Computed values

Crystal; Case; Theory; Remark; Average length of the stretching bonds [Å]
α-cristobalite SiO2(101) with 4.9 single silanols per nm²; "band of the Si-O stretch of OH bonded to Si (mixed with the motion of the slab's own bonds; the lower in wavenumber of 2 such; 2 modes per cell) at the reacting site after the step O-H* + SiMe3(NC4H8) → O-SiMe2(NC4H8)* + CH4, 1.6 nm² cell"; GGA-PBEsol; the product may have lower forms; 1.639
otherwise hydrogen-covered silicon (110) face; band of the Si-H stretch of SiH bonded to three Si (one mode per cell) beside the reacting site before the step SbH3(g) → SbH2* + H* (at two bonded surface atoms (bare Si and bare Si)), computational cell 1.3 nm² in area; GGA-PBEsol; -; 1.507
amorphous Si3N4 at surface coverages of 4.3 nm⁻² for NH2 and 4.3 nm⁻² for NH; band of the Si-N stretch of NH2 bonded to Hf and Si (one mode per cell) at the reacting site after the step N-H* + HfCl4 → N-HfCl3* + HCl, computational cell 1.2 nm² in area; rev-vdW-DF2; "one small patch, and a learned potential made the glass; the product may have lower forms"; 1.786